First-principles data

formula  system  method  result
[Ti(C$_{6}$H$_{5}$O$_{7}$)(OH)(H$_{2}$O)$_{2}$] in aqueous solution  distorted octahedral, singlet, ligand bound by 1 alcohol O and 2 carboxyl O, protonated at carboxyl O; ligand, in any protonation state: citrate  ωB97M-V/SMD//B3LYP-D4 with no outer waters  Wiberg bond order from Ti to the ligand's alcohol O 0.98; minimum Wiberg bond order between Ti and a carboxyl O of the ligand 0.44; highest WBI among the bonds from Ti to the ligand's carboxyl O atoms 0.62; Ti-OH bond order (Wiberg) 1.10; lowest Ti–O(H2O) WBI 0.30; largest Ti–water Wiberg bond order 0.33
[Ti(C$_{2}$H$_{5}$O$_{2}$)(OH)$_{3}$] in aqueous solution  distorted trigonal bipyramidal, singlet, ligand bound by 1 alcohol O and 1 alcohol OH, protonated at coordinated alcohol O; ligand, in any protonation state: ethylene glycol  ωB97M-V/SMD//B3LYP-D4 with no outer waters  Wiberg bond order from Ti to the ligand's alcohol O 0.90; Wiberg bond order from Ti to the ligand's alcohol OH 0.20; lowest Ti–hydroxide bond order (Wiberg) 0.88; Ti–OH Wiberg bond order (highest value) 0.97
[Ti(C$_{4}$H$_{3}$O$_{6}$)(OH)$_{3}$(H$_{2}$O)]²⁻ anion in water  distorted octahedral, singlet, ligand bound by 1 alcohol O and 1 carboxyl O, protonated at alcohol O; ligand, in any protonation state: L-tartrate  ωB97M-V/SMD//B3LYP-D4 with no outer waters  Wiberg bond order from Ti to the ligand's alcohol O 0.76; Ti–O(carboxyl) Wiberg bond index 0.38; lowest Ti–hydroxide bond order (Wiberg) 0.81; Ti–OH Wiberg bond order (highest value) 0.88; Ti–OH2 Wiberg bond index 0.20
aqueous [Ti(C6H7O7)(OH)(H2O)3]²⁺  distorted octahedral, singlet, ligand bound by 1 alcohol O and 1 carboxyl O, protonated at carboxyl O ×3; ligand, in any protonation state: citrate  ωB97M-V/SMD//B3LYP-D4 with no outer waters  Wiberg bond order from Ti to the ligand's alcohol O 1.09; Ti–O(carboxyl) Wiberg bond index 0.31; Ti-OH bond order (Wiberg) 1.21; lowest Ti–O(H2O) WBI 0.35; largest Ti–water Wiberg bond order 0.45